First-principles data

Formula, Case, Method, Remark, Enthalpy relative to the separated reactants at 298 K [kJ/mol]
pre-reaction complex of the gas-phase oxidative addition Co(CO)3 + CH4 → CoH(CH3)(CO)3, S = 1/2, r²SCAN-D4//ωB97X-D3(BJ), not checked against measurements, -13.7
intermediate of the gas-phase ligand exchange Sc(Me-amd)Cp2 + AlCl3 → ScCp2Cl + Al(Me-amd)Cl2, "singlet, with both the old and the new bonds; Me-amd: N,N'-dimethylacetamidinate", r²SCAN-D4//ωB97X-D3(BJ), not checked against measurements, -172.9
ligand-exchange intermediate for B(CH2CH3)(CH3)2(g) + Zn(C2H5)2(g) → B(CH2CH3)2(CH3)(g) + Zn(C2H5)(CH3)(g), "in the singlet state, with the new bonds and those yet to be cleaved", PBE0-D3(BJ)//ωB97X-D3(BJ), not checked against measurements, -7.9
the reactant complex of the gas-phase ligand exchange SiH2(CH3)(N(CH3)2) + BH3 → SiH3N(CH3)2 + BH2CH3, singlet, PBE0-D3(BJ)//ωB97X-D3(BJ), not checked against measurements, -144.2
the reactant complex of the gas-phase protolysis RhF6 + H2O2 → Rh(OOH)F5 + HF, quartet, r²SCAN-D4//ωB97X-D3(BJ), not checked against measurements, -166.3
reactant complex of the gas-phase protolysis MoHCp2F + HF → MoCp2F2 + H2, total electron spin 0, r²SCAN-D4//ωB97X-D3(BJ), not checked against measurements, -66.2
reactant complex (RC) of the protolysis Ta(OH)3Cl2(g) + H2O(g) → Ta(OH)4Cl(g) + HCl(g), total electron spin 0, ωB97M-V//ωB97X-D3(BJ), not checked against measurements, -63.6
the reactant complex of the gas-phase protolysis Mo((CH3)3CN)2(N(CH3)2)2 + H2O2 → Mo((CH3)3CN)2(N(CH3)2)(OOH) + HN(CH3)2, singlet, PW6B95-D3(BJ)//ωB97X-D3(BJ), not checked against measurements, -29.0
entrance-channel complex of the gas-phase TaH2Br3 + BH3 → TaH3Br2 + BH2Br exchange reaction, total electron spin 0, ωB97M-V//ωB97X-D3(BJ), not checked against measurements, -154.0
the product complex of the gas-phase protolysis TaH2Cp2I + HI → TaHCp2I2 + H2, singlet, r²SCAN-D4//ωB97X-D3(BJ), not checked against measurements, -67.6
the reactant complex of the gas-phase ligand exchange WO(CH3)Cl3 + Al(CH3)3 → WO(CH3)2Cl2 + Al(CH3)2Cl, singlet, r²SCAN-D4//ωB97X-D3(BJ) (ωB97X-V for some structures), not checked against measurements, -45.9
WOF3···SiH3F product complex formed by gas-phase abstraction from WOF4 by SiH3, S = 1/2, ωB97M-V//ωB97X-D3(BJ), not checked against measurements; strong spin-orbit coupling is left out, -157.4
entrance-channel complex of the gas-phase MoO2Cl2 + Ga(CH3)3 → MoO2(CH3)Cl + Ga(CH3)2Cl exchange reaction, total electron spin 0, r²SCAN-D4//ωB97X-D3(BJ), not checked against measurements, -27.9
reactant complex (RC) of the protolysis MoF5(g) + HCOOH(g) → Mo(HCOO)F4(g) + HF(g), S = 1/2, PW6B95-D3(BJ)//ωB97X-D3(BJ), not checked against measurements, -107.5
the reactant complex of the gas-phase ligand exchange Mo((CH3)3CN)2Cl2 + Al(CH3)3 → Mo((CH3)3CN)2(CH3)Cl + Al(CH3)2Cl, singlet, PW6B95-D3(BJ)//ωB97X-D3(BJ), not checked against measurements, -88.2
the reactant complex of the gas-phase protolysis Ru(OH)2F3 + H2O → Ru(OH)3F2 + HF, doublet, PW6B95-D3(BJ)//ωB97X-D3(BJ), not checked against measurements, -48.0
the reactant complex of the gas-phase abstraction Ru(C2H5)Cp(CO)2 + F → Ru(CH3CH)Cp(CO)2 + HF, doublet, PW6B95-D3(BJ)//ωB97X-D3(BJ), not checked against measurements, -166.1
reactant complex of the gas-phase abstraction Cu(iPr-amd) + Cl → Cu(CH3CH(CH3)NC(CH2)NCH(CH3)CH3) + HCl, "doublet; iPr-amd: N,N'-diisopropylacetamidinate", r²SCAN-D4//ωB97X-D3(BJ), not checked against measurements, -378.4
entrance-channel complex of the gas-phase ReCl5 + SiH2Cl2 → ReHCl4 + SiHCl3 exchange reaction, triplet multiplicity, PW6B95-D3(BJ)//ωB97X-D3(BJ), not checked against measurements; strong spin-orbit coupling is left out, -12.8
reactant complex (RC) of the protolysis MoCl5(g) + PH3(g) → Mo(PH2)Cl4(g) + HCl(g), S = 1/2, ωB97M-V//ωB97X-D3(BJ), not checked against measurements, -61.2
reactant complex (RC) of the protolysis WO(CH3O)3Cl(g) + CH3OH(g) → WO(CH3O)4(g) + HCl(g), total electron spin 0, ωB97M-V//ωB97X-D3(BJ), not checked against measurements, -65.5
entrance-channel complex of the gas-phase ScBr3 + Ga(CH3)3 → Sc(CH3)Br2 + Ga(CH3)2Br exchange reaction, total electron spin 0, PW6B95-D3(BJ)//ωB97X-D3(BJ), not checked against measurements, -79.7
encounter complex of the gas-phase O transfer RuH2(PF3)3 + N2O → RuH2(O)(PF3)3 + N2, total electron spin 0, PW6B95-D3(BJ)//ωB97X-D3(BJ), not checked against measurements, -69.3
product complex of the gas-phase ligand exchange Ru(acac)2(CO)2 + BH3 → RuH(acac)(CO)2 + BH2OC(CH3)(CHC(CH3)(O)), singlet; acac: acetylacetonate, PBE0-D3(BJ)//ωB97X-D3(BJ) (ωB97X-V for some structures), not checked against measurements, -195.2
an intermediate of the gas-phase ligand exchange Ni(CH2CHCH2)2 + SiH3N(CH3)2 → Ni(CH2CHCH2)(N(CH3)2) + SiH3CH2CHCH2, "singlet, with both the old and the new bonds", r²SCAN-D4//ωB97X-D3(BJ), not checked against measurements, 55.6
reactant complex of the gas-phase protolysis Sc(Me-amd)3 + H2O2 → Sc(Me-amd)2(OOH) + HMe-amd, "singlet; HMe-amd: N,N'-dimethylacetamidine, Me-amd: N,N'-dimethylacetamidinate", PW6B95-D3(BJ)//ωB97X-D3(BJ), not checked against measurements, -55.9
the reactant complex of the gas-phase protolysis Si(CH3)2(N(CH3)2)(OH) + H2O → Si(CH3)(N(CH3)2)(OH)2 + CH4, singlet, r²SCAN-D4//ωB97X-D3(BJ), not checked against measurements, -35.4
the reactant complex of the gas-phase reaction Ru(C2H5)Cp(CO)2 + Si(NH2)(OSiH3)3 → Ru(NHSi(OSiH3)3)Cp(CO)2 + C2H6, singlet; second reactant: a molecular model of an amino group on oxide; surface modeled: silicon oxynitride, r²SCAN-D4//ωB97X-D3(BJ), not checked against measurements, -28.0
TaH2F3···SiH3F product complex formed by gas-phase ligand exchange between TaHF4 and SiH4, total electron spin 0, PW6B95-D3(BJ)//ωB97X-D3(BJ), not checked against measurements, 31.2
intermediate of the gas-phase ligand exchange Ru(MeCp)2 + Al(CH3)3 → Ru(MeCp)(CH3) + Al(MeCp)(CH3)2, "in the singlet state, with the new bonds and those yet to be cleaved", r²SCAN-D4//ωB97X-D3(BJ), not checked against measurements, 108.2
reactant complex of the gas-phase protolysis Hf(N(CH3)2)3Cp + CH3OH → Hf(N(CH3)2)3(CH3O) + CpH, total electron spin 0, r²SCAN-D4//ωB97X-D3(BJ), not checked against measurements, -29.2
encounter complex of MoI4 and SiH2 preceding the gas-phase insertion that yields Mo(SiH2I)I3, triplet multiplicity, ωB97M-V//ωB97X-D3(BJ), not checked against measurements, -107.1